Task: estimate the RPBE result for As1 Se1 Te1 (20-1) (No. 12).
Answer: RPBE-calculated oxygen adsorption energy ΔE_O* 1.63 eV, *CO adsorption energy ΔE from RPBE -0.02 eV and RPBE adsorption energy of O relative to that of CO 1.64 eV

Q: What does r²SCAN, harmonic give for Al1 Ga3 Zr3 (No. 12)?
A: The min ω_opt(Γ) (r2SCAN, < 0 if imaginary) is 75 cm⁻¹, the ω_max(Γ) (r2SCAN, no LO-TO splitting) is 358 cm⁻¹, the r2SCAN frequency of the softest cell-doubling mode (imaginary shown as negative) is 40 cm⁻¹, the r²SCAN minimum phonon frequency (negative if imaginary, otherwise set to 0) is 0 cm⁻¹, the r²SCAN maximum phonon frequency ω_max is 363 cm⁻¹ and the average phonon frequency ⟨ω⟩ calculated with r2SCAN is 185 cm⁻¹.

Q: What does DFT-r2SCAN give for Cu2 S2 Se1 Sn1 (No. 9)?
A: The ΔH_f is -0.4 eV/atom.

Task: estimate the r²SCAN+rVV10 result for Zn2Ga (I4/mmm).
Answer: {001} Wulff area fraction 0.0 %

Task: estimate the DFT-r2SCAN result for Cu2 Gd1 O4 (No. 15).
Answer: total magnetic moment per atom 0.0 μB per atom

Q: What does DFT-r2SCAN give for Ag1 F4 La1 (0001) (No. 174)?
A: The γ_surf is 0.6 J m-2.

Q: What does DFT-r2SCAN give for Ba1 Mg4 Si3 (102) (No. 123) (remark: on (102), nearest to Ba and Si)?
A: The r2SCAN activation energy for dissociation of adsorbed H2 is 0.50 eV, the ΔE‡_diss from H2(g) (r²SCAN) is 0.421 eV, the r²SCAN co-adsorption energy of adjacent H2 fragments is 0.23 eV and the energy of the H2 dissociation transition state with the r2SCAN functional is 0.42 eV.

Task: estimate the r²SCAN+rVV10 result for the (210) surface of La3SnC (Pm-3m).
Answer: γ_surf 1.1 J m-2